Calculated properties

When GaAl2N2Sb (P21) is calculated with r2SCAN meta-GGA, the density is 5.066 g/cm³, the mean distance to the nearest neighbour is 2.050 Å, the lattice constant a is 5.996 Å, the lattice constant b is 5.576 Å, the lattice constant c is 6.105 Å and the β of the conventional cell is 118.6 °. We ran r2SCAN meta-GGA on IrRu₇ (Fm3̄m) and found that its density is 13.71 g/cm³, its mean distance to the nearest neighbour is 2.681 Å, its lattice constant a is 7.582 Å and its mean distance from the Ru site to its 12 nearest neighbours is 2.681 Å.